First-principles data

At the r2SCAN + harmonic transition-state theory level, hydrogen interstitial migration in TiSi2 (titanium disilicide) (Cmcm) (tunneling neglected, direction not specified) (remark: not checked against measurements; most of the impurity would be trapped at vacancies, so a measured diffusivity would be lower) shows a diffusion coefficient ratio D(²H)/D(¹H) at 100 °C of 0.59, a diffusion coefficient ratio D(²H)/D(¹H) at 400 °C of 0.68 and a diffusion coefficient ratio D(²H)/D(¹H) at 800 °C of 0.70.

At the r2SCAN + harmonic transition-state theory level, hydrogen interstitial migration in ZrN (zirconium mononitride) (Fm-3m) (without tunneling correction) (remark: not checked against measurements) shows a diffusion coefficient ratio D(²H)/D(¹H) at 100 °C of 0.82, a diffusion coefficient ratio D(²H)/D(¹H) at 400 °C of 0.83 and a diffusion coefficient ratio D(²H)/D(¹H) at 800 °C of 0.78.

At the r2SCAN + harmonic transition-state theory level, hydrogen interstitial migration in Hf (hafnium) (P6_3/mmc) (tunneling neglected, direction not specified) (remark: this method missed its lab check on activation energies) shows a diffusion coefficient ratio D(²H)/D(¹H) at 100 °C of 0.80, a diffusion coefficient ratio D(²H)/D(¹H) at 400 °C of 0.79 and a diffusion coefficient ratio D(²H)/D(¹H) at 800 °C of 0.75.

At the r2SCAN + harmonic transition-state theory level, hydrogen interstitial migration in MoC (molybdenum monocarbide) (P-6m2) (tunneling neglected, direction not specified) (remark: not checked against measurements; the barrier along one axis is at rougher settings; one hop wasn't confirmed by a DFT saddle, so a barrier may be higher) shows a diffusion coefficient ratio D(²H)/D(¹H) at 100 °C of 0.33, a diffusion coefficient ratio D(²H)/D(¹H) at 400 °C of 0.51 and a diffusion coefficient ratio D(²H)/D(¹H) at 800 °C of 0.61.

According to r2SCAN + harmonic transition-state theory, hydrogen interstitial migration in TaB2 (tantalum diboride) (P6/mmm) (tunneling neglected, direction not specified) (remark: not checked against measurements; the real crystal is probably full of vacancies, unlike this ideal one; most of the impurity would be trapped at vacancies, so a measured diffusivity would be lower) has a diffusion coefficient ratio D(²H)/D(¹H) at 100 °C of 0.76, a diffusion coefficient ratio D(²H)/D(¹H) at 400 °C of 0.74 and a diffusion coefficient ratio D(²H)/D(¹H) at 800 °C of 0.72.

At the r2SCAN + harmonic transition-state theory level, hydrogen interstitial migration in Al3Sc (scandium trialuminide) (Pm-3m) (without tunneling correction) (remark: not checked against measurements) shows a diffusion coefficient ratio D(²H)/D(¹H) at 100 °C of 0.79, a diffusion coefficient ratio D(²H)/D(¹H) at 400 °C of 0.75 and a diffusion coefficient ratio D(²H)/D(¹H) at 800 °C of 0.72.

According to r2SCAN + harmonic transition-state theory, hydrogen interstitial migration in W (tungsten) (Pm-3n) (without tunneling correction) (remark: this method missed its lab check on activation energies) has a diffusion coefficient ratio D(²H)/D(¹H) at 100 °C of 0.82, a diffusion coefficient ratio D(²H)/D(¹H) at 400 °C of 0.77 and a diffusion coefficient ratio D(²H)/D(¹H) at 800 °C of 0.73.